Computed values

At the DD-RSH-CAM level, O vacancy in Sr2O(CN2) (space group R-3m) (remark: further charges may be stable) shows a transition level above valence band (+2/+1) of 2.64 eV, a transition level below conduction band (+2/+1) of 3.75 eV, a transition level above valence band (+1/0) of 4.18 eV and a transition level below conduction band (+1/0) of 2.21 eV.
At the r²SCAN with HSE06 band edges level, interstitial O in PoO2 (space group Fm-3m) (remark: further charges may be stable) shows a transition level above valence band (+4/-2) of 0.72 eV and a transition level below conduction band (+4/-2) of 1.87 eV.
According to r²SCAN with HSE06 band edges, the point defect Sb_Te in LiVO₂(TeO₃) (space group P2₁2₁2₁) has a transition level above valence band (+1/-1) of 1.73 eV and a transition level below conduction band (+1/-1) of 2.29 eV.
At the r²SCAN with HSE06 band edges level, the point defect Seᵢ in HgBeSe₂ (space group I4̄2d) shows a transition level above valence band (+2/+1) of 0.41 eV, a transition level below conduction band (+2/+1) of 1.45 eV, a transition level above valence band (+1/0) of 0.65 eV and a transition level below conduction band (+1/0) of 1.20 eV.